- diamond cubic Si in Fd-3m, interstitial H, charge 0, spin 1/2, about D3d symmetry, nucleus: Si with 4 Si at 2.35 to 2.36 Å, 5.69 Å from the atom with the most spin, mean of 6 alike: r²SCAN on HSE06 geometries (remark: this charge is never the stable one; probably depends on the cell's size; the isotropic part lacks core polarization) ²⁹Si a_iso -25.7 MHz, silicon-29 dipolar hyperfine coupling constant (A∥ − A_iso)/2 -0.91 MHz